DD-r²SCAN run on monoclinic Ga2O3, interstitial C atom, M_tot = 0 μ_B at q = +2, M_tot = 1 μ_B at q = +1 (remark: one charge is never the lowest (negative U); the host also self-traps holes; from an extrapolated curve; such barriers missed their lab check, and real ones can be far lower) finished: Marcus capture barrier (hole capture at charge +1) = 1.35 eV
HSE06 ΔSCF on r²SCAN geometries run on a-Ga-Zn-O (cation ratio Ga:Zn = 2:1), O atom (of a hydroxyl; neighbours Ga at 2.10 Å (which has 5 O), Ga at 2.10 Å (3 O), Ga at 2.13 Å (5 O); H at 1.010 Å; 1.01 Å from the defect) at interstitial H (charge -1; as a hydroxyl; nearest metals Ga at 2.4 Å, Ga at 2.4 Å, Ga at 2.5 Å, Ga at 2.5 Å and Ga at 2.6 Å) (remark: a learned potential made the glass; metals trap two of the electrons, and in HSE06 such forms are almost never as stable as charge +1; without the cell's charged background, about 0.2 eV higher per unit of positive charge) finished: core-level O 1s binding-energy shift (relative to its element's mean in the defect-free film) = 1.43 eV
transition-state theory on PBE0-D3(BJ) run on gas-phase reaction RuCl3 + H2 → RuHCl2 + HCl (remark: not checked against measurements; oxidative addition wasn't searched) finished: log10 of the rate per molecule in s⁻¹ under 100 Pa of the co-reactant (200 °C) = -0.9, log10 of the rate per molecule in s⁻¹ under 100 Pa of the co-reactant (300 °C) = 0.0, log10 of the rate per molecule in s⁻¹ under 100 Pa of the co-reactant (400 °C) = 0.6
rev-vdW-DF2//r²SCAN+rVV10 run on SiCl4 on β-Si3N4(0001) with 6.0 Cl and 6.0 NH per nm², molecularly adsorbed at 0.67 per nm² (remark: not checked against measurements) finished: adsorption energy (negative if bound) = -0.29 eV
transition-state theory on rev-vdW-DF2//r²SCAN+rVV10 run on a-SiO2 with an OH site density of 4.1 sites/nm², Si2H6 adsorbed, 1.45 nm² surface unit cell (remark: not checked against measurements; one patch of a glass that a learned potential made; the slab has a lower form) finished: Arrhenius activation energy of molecular desorption (250 °C) = 0.40 eV, log10 of the rate constant of molecular desorption in s⁻¹ (150 °C) = 10.6, log10 of the rate constant of molecular desorption in s⁻¹ (250 °C) = 11.5, log10 of the rate constant of molecular desorption in s⁻¹ (350 °C) = 12.1, log10 of the rate constant of molecular desorption in s⁻¹ (450 °C) = 12.5
optB88-vdW//rev-vdW-DF2 run on reaction 9 Mo(s) + SiH(CH3)3(g) → Mo3Si(s) + 3 Mo2C(s) + 5 H2(g) (remark: not checked against measurements) finished: electronic reaction energy = -0.32 eV, reaction free energy with each gas at 1 bar (200 °C) = -3.21 eV, reaction free energy with each gas at 1 bar (300 °C) = -3.61 eV, reaction free energy with each gas at 1 bar (400 °C) = -4.04 eV
ωB97M-V//ωB97X-D3(BJ) run on the gas-phase dissociative electron attachment e⁻ + Hacnac → CH3NHC(CH3)CHCO + CH3⁻, parent molecule: 4-methylamino-3-penten-2-one (remark: not checked against measurements) finished: thermochemical threshold energy at 0 K = 3.63 eV
r²SCAN+rVV10 run on wurtzite GaN co-doped with Ca (8.33% of cation sites) and Hf (8.33% of cation sites), (0001)-oriented film at 0% biaxial strain, single Ga40Ca4Hf4N48 special quasirandom structure, monodomain (remark: not checked against measurements) finished: elastic constant C11 = 299 GPa, elastic constant C12 = 134 GPa, elastic constant C13 = 110 GPa, elastic constant C33 = 299 GPa, elastic constant C44 = 80 GPa
PBEsol on r²SCAN geometries run on Mo (Im-3m, no. 229), O interstitial at the (112) coherent twin boundary (remark: not checked against measurements; the reference site may not be converged; may not be converged with the cell's size) finished: segregation energy (on the lowest site in the fault, negative if bound) = -1.483 eV
RPBE ΔSCF on r²SCAN+rVV10 geometries run on clean CoSi2(111) surface with Si–Co–Si trilayer termination, surface Co atom (bonded to 7 Si, and to Al of the adsorbate; 0.6 Å below the adsorbate-free surface's top heavy atom) beside intact adsorbed AlMe2Cl, adsorbate coverage of 0.91 per nm² (remark: its lab check passed, but had no case like this; its calibration, in a metal, may not carry over; at best metastable, as a reacted form is lower) finished: core-level Co 2p3/2 binding energy (from the Fermi level, calibrated to one measured line) = 778.59 eV
HSE run on monoclinic HfO2, Tc atom occupying a Hf lattice site, M_tot = 2 μ_B at q = +1, M_tot = 3 μ_B at q = 0 (remark: the host also self-traps holes; such energies were too low in their lab check) finished: vertical emission energy if radiative (hole capture at charge 0) = 0.60 eV, vertical photoionization energy (hole release from charge +1) = 3.50 eV
RPBE on r²SCAN geometries run on Ir atom dissolved interstitially in amorphous WSi2, relaxation started from the biggest holes in the network, averaged over sites (remark: the same calculation in r2SCAN missed its lab check; a learned potential made the glass; other atoms move most in some hops; some hops don't start from their lowest state; single hops understate the barrier to diffusion) finished: barrier of the easiest single hop = 1.28 eV, solution energy at the easiest hop's saddle (against bulk Ir) = -0.10 eV
r²SCAN run on wurtzite ZnO with Mg on 33.3% of the cation sites, (0001) film at -2% biaxial strain, one quasi-random Zn32Mg16O48 cell, uniform polarization reversal through the layered hexagonal structure (remark: not checked against measurements) finished: switching barrier = 318.3 meV per formula unit, energy of the reversed state relative to the start, with the dopants left in place = -0.1 meV per formula unit
HSE06 ΔSCF on r²SCAN geometries run on amorphous InGaZnO_x (In/Ga/Zn molar ratio 1/1/2), Ga atom (with a share of the trapped electrons; neighbours O at 1.85, 1.90 and 1.93 Å; nearest metal Ga at 2.47 Å; 1.4 Å from the defect) at an O vacancy (charge 0; the missing O was bonded to 2 Ga and 1 Zn; nearest metals Ga at 1.4 Å, Ga at 1.4 Å, Zn at 2.1 Å, In at 3.1 Å and Zn at 3.2 Å) (remark: not checked against measurements; a learned potential made the glass) finished: core-level Ga 2p binding-energy shift (relative to its element's mean in the defect-free film) = -0.49 eV
r²SCAN-D4//PBE0-D3(BJ) run on gaseous Al(CH3CH(CH2)CH3)3, at 10 Pa with 100 Pa N2 as the bath gas (remark: not checked against measurements) finished: log10 of the equilibrium fraction of formula units that are monomers (100 °C) = 0.0, log10 of the equilibrium fraction of formula units that are monomers (200 °C) = 0.0, log10 of the equilibrium fraction of formula units that are monomers (300 °C) = 0.0, log10 of the equilibrium fraction of formula units that are monomers (400 °C) = 0.0
r²SCAN run on amorphous InGaZnO_x (In/Ga/Zn molar ratio 4/1/1), O atom (bonded to 4 In; 3.33 Å from the defect) at an O vacancy (charge 0; the missing O was bonded to 2 In and 1 Ga; nearest metals In at 1.6 Å, In at 1.8 Å, Ga at 2.8 Å, In at 3.2 Å and In at 3.9 Å) (remark: such values missed their lab check; a learned potential made the glass; includes a lasting rearrangement of the glass) finished: quadrupole coupling C_Q of ¹⁷O = 2.95 MHz, field-gradient asymmetry η = 0.50